defect chalcopyrite HgGa2Te4 (I-4) | r2SCAN+rVV10 | heat of formation -0.35 eV atom⁻¹
RbClO₃ (R3m, rhombohedral) | r²SCAN | heat of formation -0.81 eV atom⁻¹; vs expt.: formation enthalpy -392.4 kJ/mol (298 K)
SbOBr (Pmn2₁, orthorhombic) | r2SCAN+rVV10 | crystal density 5.88 g/cm^3 | energy of cohesion 3.49 eV atom⁻¹
KInO₂ (R-3m, rhombohedral) | HSE06 | calculated electronic band gap 3.73 eV
Na₂TiO₃ (C2/m, monoclinic) | HSE06 | calculated minimum vertical gap between the valence and conduction bands 5.02 eV | crystal density 3.60 g/cm^3 | formation energy with respect to competing phases 32 meV per atom; vs expt.: Na2TiO3 (phase not stated): density 3.19 g/cm³
BeS2 (Pa-3) | r²SCAN | crystal density 2.85 g/cm^3 | formation energy with respect to competing phases 307 meV per atom | energy of cohesion 3.74 eV atom⁻¹
PtZnGe (F-43m, cubic) | r2SCAN with the coupling to phonons | γ (r2SCAN) 5.94 mJ/(mol K²)
Li₂BeSi (P6₃/mmc, hexagonal) | phonons alone in PBEsol, at 300 K | electron mean free path λ (300 K) 22.9 nm
YOBr (P4/nmm) | r2SCAN+rVV10 | net magnetization 0.00 μB/atom
Pt3PbBi2 (R-3m) | r2SCAN+rVV10 | crystal density 13.18 g/cm^3 | energy of cohesion 4.39 eV atom⁻¹ | DOS at EF 0.523 per eV per atom
ScBC (P-6m2) | r2SCAN+rVV10 | heat of formation -0.70 eV atom⁻¹
double perovskite Cs₂NaScCl₆ | r2SCAN+rVV10 | minimum optical phonon frequency at q = 0 49 cm^-1 | maximum zone-center phonon frequency with LO-TO splitting 351 cm^-1